{"compound": "LaZn5", "space_group": "P6/mmm", "method": "r2SCAN meta-GGA", "volume-normalised absorption cross-section of a small spherical particle in water over 400–700 nm [μm²/μm³]": 13, "volume-normalised absorption cross-section of a small spherical particle in water over 700–1350 nm [μm²/μm³]": 4.1}
{"compound": "Sc6PS4", "space_group": "Cmcm, orthorhombic", "method": "r2SCAN meta-GGA", "volume-normalised absorption cross-section of a small spherical particle in water over 400–700 nm [μm²/μm³]": 34, "volume-normalised absorption cross-section of a small spherical particle in water over 700–1350 nm [μm²/μm³]": 7.6}
{"compound": "Sr3Mg3Sn8", "space_group": "Immm", "method": "r2SCAN meta-GGA", "volume-normalised absorption cross-section of a small spherical particle in water over 400–700 nm [μm²/μm³]": 15, "volume-normalised absorption cross-section of a small spherical particle in water over 700–1350 nm [μm²/μm³]": 5.2}
{"compound": "Ba3LaTa2O9", "space_group": "P-3m1", "method": "r2SCAN meta-GGA", "volume-normalised absorption cross-section of a small spherical particle in water over 400–700 nm [μm²/μm³]": 1.7, "volume-normalised absorption cross-section of a small spherical particle in water over 700–1350 nm [μm²/μm³]": 16}
{"compound": "Sc2TiAl9", "space_group": "P4/mmm", "method": "r2SCAN meta-GGA", "volume-normalised absorption cross-section of a small spherical particle in water over 400–700 nm [μm²/μm³]": 11, "volume-normalised absorption cross-section of a small spherical particle in water over 700–1350 nm [μm²/μm³]": 6.0}
{"compound": "PdAg2Ga8", "space_group": "C2/m", "method": "r2SCAN meta-GGA", "volume-normalised absorption cross-section of a small spherical particle in water over 400–700 nm [μm²/μm³]": 8.5, "volume-normalised absorption cross-section of a small spherical particle in water over 700–1350 nm [μm²/μm³]": 2.4}
{"compound": "Hf2MnSi2", "space_group": "P4/mbm", "method": "r2SCAN meta-GGA", "volume-normalised absorption cross-section of a small spherical particle in water over 400–700 nm [μm²/μm³]": 14, "volume-normalised absorption cross-section of a small spherical particle in water over 700–1350 nm [μm²/μm³]": 4.7}
{"compound": "YAuGa", "space_group": "P63/mmc", "method": "r2SCAN meta-GGA", "volume-normalised absorption cross-section of a small spherical particle in water over 400–700 nm [μm²/μm³]": 24, "volume-normalised absorption cross-section of a small spherical particle in water over 700–1350 nm [μm²/μm³]": 6.7}
{"compound": "ScCo2GeC", "space_group": "Cmcm, orthorhombic", "method": "r2SCAN meta-GGA", "volume-normalised absorption cross-section of a small spherical particle in water over 400–700 nm [μm²/μm³]": 14, "volume-normalised absorption cross-section of a small spherical particle in water over 700–1350 nm [μm²/μm³]": 4.4}
{"compound": "Sc4B3C4", "space_group": "Cmmm, orthorhombic", "method": "r2SCAN meta-GGA", "volume-normalised absorption cross-section of a small spherical particle in water over 400–700 nm [μm²/μm³]": 14, "volume-normalised absorption cross-section of a small spherical particle in water over 700–1350 nm [μm²/μm³]": 11}
{"compound": "CaPd5In7", "space_group": "Imm2, orthorhombic", "method": "r2SCAN meta-GGA", "volume-normalised absorption cross-section of a small spherical particle in water over 400–700 nm [μm²/μm³]": 20, "volume-normalised absorption cross-section of a small spherical particle in water over 700–1350 nm [μm²/μm³]": 4.1}
{"compound": "FeRhIr", "space_group": "I4mm, tetragonal", "method": "r2SCAN meta-GGA", "volume-normalised absorption cross-section of a small spherical particle in water over 400–700 nm [μm²/μm³]": 7.8, "volume-normalised absorption cross-section of a small spherical particle in water over 700–1350 nm [μm²/μm³]": 2.1}
{"compound": "Hf4N3", "space_group": "I4/mmm", "method": "r2SCAN meta-GGA", "volume-normalised absorption cross-section of a small spherical particle in water over 400–700 nm [μm²/μm³]": 20, "volume-normalised absorption cross-section of a small spherical particle in water over 700–1350 nm [μm²/μm³]": 5.7}
{"compound": "YAg2Zn9", "space_group": "R-3m", "method": "r2SCAN meta-GGA", "volume-normalised absorption cross-section of a small spherical particle in water over 400–700 nm [μm²/μm³]": 9.4, "volume-normalised absorption cross-section of a small spherical particle in water over 700–1350 nm [μm²/μm³]": 3.9}
{"compound": "CaYRh2As2", "space_group": "P-3m1, trigonal", "method": "r2SCAN meta-GGA", "volume-normalised absorption cross-section of a small spherical particle in water over 400–700 nm [μm²/μm³]": 29, "volume-normalised absorption cross-section of a small spherical particle in water over 700–1350 nm [μm²/μm³]": 4.4}
{"compound": "Ca2PtIn", "space_group": "Amm2, orthorhombic", "method": "r2SCAN meta-GGA", "volume-normalised absorption cross-section of a small spherical particle in water over 400–700 nm [μm²/μm³]": 29, "volume-normalised absorption cross-section of a small spherical particle in water over 700–1350 nm [μm²/μm³]": 7.5}